Calculated properties

Ti₂TaC₃ (space group P3̄m1, trigonal)
functional: GGA-PBEsol
resistivity times mean free path, ρλ (along c): 10.79 10⁻¹⁶ Ω m²

cristobalite-type BAsO4 (space group I-4), at 10 GPa
functional: HSE06+D3(BJ)
computed smallest direct gap: 6.739 eV

ZnK₄AsP (space group R3m, rhombohedral)
functional: GGA-PBE
volume: 36 Å³/atom

wurtzite BeTe (space group P63mc)
functional: GGA-PBE
electron effective mass: 0.25 m_e